Relaxed structures from a DFT study of cleavage through a sheet of Y on Al sites in the (10-10) plane of AlN (P63mc); wurtzite structure, 1.62 Y per nm² or 1 per 4 primitive cells of the plane, neutral cell, cut between atomic planes 1.79 Å apart, with Al and N outermost on both sides

They can include metastable forms, forms that only their symmetry keeps from distorting, and reference structures, such as a clean host or a free molecule. Many lattices were held, and may come from another functional. Learned potentials proposed many of the starting structures, and made any amorphous part.

A slab (31 Al, 32 N and 1 Y atoms), relaxed in r2SCAN with the first 16 atoms held:
64
Lattice="6.2097 -4.9754 0 6.2097 4.9754 0 0 0 21.5" pbc="T T F"
N 6.209 -4.375 9.835
Al 3.104 -2.476 9.835
Al 6.209 -2.476 9.835
Al 9.314 -2.476 9.835
N 3.104 0.6 9.835
N 6.209 0.6 9.835
N 9.314 0.6 9.835
Al 6.209 2.499 9.835
Al 6.209 -4.964 11.628
N 3.104 -1.887 11.628
N 6.209 -1.887 11.628
N 9.314 -1.887 11.628
Al 3.104 0.011 11.628
Al 6.209 0.011 11.628
Al 9.314 0.011 11.628
N 6.209 3.088 11.628
N 3.104 -2.381 6.312
N 6.209 -2.382 6.312
N 9.314 -2.381 6.312
N 6.209 2.594 6.312
Al 6.209 -4.11 6.568
Al 3.105 0.866 6.568
Al 6.209 0.866 6.568
Al 9.314 0.866 6.568
Al 4.657 -1.791 7.029
Al 7.762 -1.791 7.029
Al 4.657 3.185 7.029
Al 7.762 3.185 7.029
N 1.552 0.102 7.105
N 4.657 0.102 7.105
N 7.762 0.102 7.105
N 10.867 0.102 7.105
N 4.657 -1.899 8.986
N 7.762 -1.899 8.986
Al 1.552 -0.028 9.018
Al 4.657 -0.029 9.018
Al 7.762 -0.029 9.018
Al 10.867 -0.028 9.018
N 4.657 3.077 8.987
N 7.761 3.077 8.987
Al 4.672 -2.496 12.511
Al 7.746 -2.496 12.511
N 1.55 0.586 12.521
N 4.658 0.607 12.505
N 7.761 0.607 12.505
N 10.869 0.586 12.521
Al 4.659 2.496 12.465
Al 7.759 2.496 12.465
N 4.581 -1.852 14.297
N 7.838 -1.852 14.297
Al 4.619 0.017 14.348
Al 7.799 0.017 14.348
N 4.695 3.088 14.31
N 7.723 3.088 14.31
Al 1.519 0.035 14.399
Al 10.9 0.035 14.399
Al 6.209 2.296 14.946
Al 3.144 2.351 14.888
Al 9.275 2.351 14.888
N 6.209 -4.397 15.235
N 6.209 0.519 15.18
N 3.092 0.613 15.175
N 9.326 0.613 15.175
Y 6.209 -2.357 15.697
